{"compound": "tetragonal ordered Mg₀.₅Hg₀.₅PbP₂", "space_group": "#82", "method": "DFT-PBEsol", "average volume per atom [Å³/atom]": 26}
{"compound": "tetragonal Tl₂HgGeTe₄", "space_group": "#121", "system": "(100) slab, t_film = 12.5 Å", "method": "DFT (r2SCAN)", "valence band maximum below the vacuum level [eV]": 5.4}
{"compound": "tetragonal BaAg₂BiP", "space_group": "#129", "system": "Au substitutional on Ag (4-fold site), 1/16 substitution", "method": "DFT (r2SCAN)", "substitution energy [eV]": 0.0}
{"compound": "tetragonal BeNaAgSiSe₄", "space_group": "#82", "method": "DFT (r2SCAN)", "remark": "doubtful: the cell and its end members may not have kept one structure", "E_mix (ref. BeAg₂SiSe₄ and BeNa₂SiSe₄, both I4̄) [meV per atom]": 21.65}
{"compound": "rhombohedral IrCo₂Al₄", "space_group": "#166", "system": "neutral Co antisite on the Ir site, supercell of 28 atoms", "method": "DFT (r2SCAN)", "mean radial shift ⟨Δr⟩ of the defect's first neighbours (negative if inward) [Å]": -0.034, "largest displacement of a host atom [Å]": 0.051}
{"compound": "orthorhombic In₂AlGa₂As₄Bi", "space_group": "#20", "method": "DFT (r2SCAN)", "average volume per atom [Å³/atom]": 27}
{"compound": "orthorhombic ordered Cd₀.₂Hg₀.₈Se₀.₂Te₀.₈", "space_group": "#44", "system": "(100) slab, t_film = 9.1 Å", "method": "hybrid DFT (HSE06)", "calculated lowest direct band-gap energy E_dir [eV]": 1.248}
{"compound": "hexagonal BaFe₂Al₉", "space_group": "#191", "method": "SG4", "DOS near EF (about ±0.4 eV) [states/eV per atom]": 0.591}
{"compound": "Zr4GaN3", "space_group": "P63/mmc", "system": "neutral Ga vacancy, 48-atom cell, from the pure elements", "method": "DFT-PBEsol", "ΔEf [eV]": 3.1}
{"compound": "hexagonal MgV₄AlC₂", "space_group": "#187", "method": "LAK", "DOS near EF (about ±0.4 eV) [states/eV per atom]": 0.607}
{"compound": "monoclinic RbInBr₂", "space_group": "#15", "method": "DFT-PBEsol", "mean electronic dielectric constant ε∞": 4.070, "static refractive index n(0) averaged over directions": 2.018}
{"compound": "cubic TaMn₄Cd", "space_group": "#216", "method": "hybrid DFT (HSE06)", "net magnetization [Bohr magnetons per atom]": 2.2}
{"compound": "monoclinic niobium(IV) oxide (NbO₂)", "space_group": "#14", "system": "(001) slab, t_film = 7.6 Å", "method": "DFT (LDA)", "work function Φ [eV]": 5.1}
{"compound": "orthorhombic zinc metasilicate (ZnSiO₃)", "space_group": "#72", "system": "Mn substitutional on Si, 1/8 substitution", "method": "DSH", "calculated widest band gap in the vicinity of the Fermi level [eV]": 5.818, "calculated occupied-unoccupied gap [eV]": 5.818, "M_tot per cell [μB]": 3, "largest local spin magnetic moment μ_spin [μB]": 2.820}
{"compound": "trigonal ordered Hg₀.₂₅Zn₀.₇₅Se", "space_group": "#156", "system": "Li substitutional on Hg, 1/4 substitution", "method": "hybrid DFT (HSE06)", "substitution energy [eV]": -0.9}
{"compound": "tetragonal LaPd₅Al₂", "space_group": "#139", "system": "(100) slab, t_film = 6.2 Å", "method": "DFT (r2SCAN)", "E_surf [J m-2]": 1.4}
{"compound": "tetragonal Na₂TlPS₄", "space_group": "#121", "system": "(100) slab, t_film = 3.5 Å", "method": "DFT (r2SCAN)", "electron affinity (EA) [eV]": 3.5}
{"compound": "trigonal SrMgZn₂Si₂", "space_group": "#164", "system": "(112̄0) slab, t_film = 6.3 Å", "method": "DFT-PBEsol", "work function Φ [eV]": 4.1}
{"compound": "orthorhombic ordered W₀.₅Mo₀.₅Te₂", "space_group": "#35", "method": "hybrid DFT (HSE06)", "remark": "doubtful", "reciprocal of the direction-averaged inverse hole effective mass [m_e]": 0.681}
{"compound": "Hg2Zn4SeTe5", "space_group": "Cm", "method": "hybrid DFT (HSE06)", "calculated widest band gap in the vicinity of the Fermi level [eV]": 1.097, "calculated occupied-unoccupied gap [eV]": 1.097}
{"compound": "ZrV3C4", "space_group": "R-3m", "system": "neutral V vacancy (site 1 of 2), 32-atom cell", "method": "OFR2", "DOS near EF (about ±0.4 eV) [states/eV per atom]": 0.435}
{"compound": "monoclinic Ba₃SrCa₂Pd₃Ag₃", "space_group": "#5", "method": "DFT (r2SCAN)", "formation energy per atom [eV/atom]": -0.4}
{"compound": "BiMnO3", "space_group": "Pnma", "system": "(001) surface, 5.4 Å film", "method": "r2SCAN+rVV10", "valence band maximum below the vacuum level [eV]": 4.3}
{"compound": "orthorhombic YRhPtSi₂", "space_group": "#67", "method": "PBEsol+DMFT", "long-time d-shell moment in the paramagnet (maximum over sites) [μB]": 0.000, "highest instantaneous on-site magnetic moment of the d electrons [μB]": 1.181}
{"compound": "orthorhombic La₃ScO₆", "space_group": "#36", "system": "P substitutional on O (site 1 of 4), 1/24 substitution", "method": "hybrid DFT (HSE06)", "a [Å]": 9.501, "b [Å]": 11.90, "c-axis length [Å]": 5.917, "average distance from the dopant site to its nearest neighbor [Å]": 2.403, "per-atom volume change ΔV/V0 [%]": 3.147}
{"compound": "monoclinic TaSn₃S₆Se₂", "space_group": "#6", "system": "atomically thin sheet, 1L", "method": "rVV10", "DOS near EF (about ±0.2 eV) [states/eV per atom]": 0.156}
{"compound": "tetragonal Y₅P₄S", "space_group": "#87", "system": "(100) slab, t_film = 8.8 Å", "method": "hybrid DFT (HSE06)", "calculated band gap [eV]": 0.0}
{"compound": "Ta4WCr", "space_group": "P4/mmm", "system": "neutral Cr vacancy, 24-atom cell, from the pure elements", "method": "DFT-PBEsol", "ΔEf [eV]": 2.4}
{"compound": "trigonal RbScHgBr₆", "space_group": "#149", "system": "(112̄0) slab, t_film = 14.1 Å", "method": "r2SCAN+D3(BJ)", "calculated band gap [eV]": 2.6}
{"compound": "AgCu4Al3", "space_group": "P3m1", "system": "(11-20) surface, 5.5 Å film", "method": "DFT-PBEsol", "E_surf [J m-2]": 1.3}
{"compound": "tetragonal MoRh₃Zn₂", "space_group": "#123", "system": "(101) slab, t_film = 10.9 Å", "method": "OFR2", "DOS near EF (about ±0.2 eV) [states/eV per atom]": 0.715}
{"compound": "Ge3C2", "space_group": "Imm2", "system": "neutral H interstitial, 30-atom cell", "method": "r2SCAN+D3(BJ)-ATM+SOC", "DOS near EF (about ±0.4 eV) [states/eV per atom]": 0.077}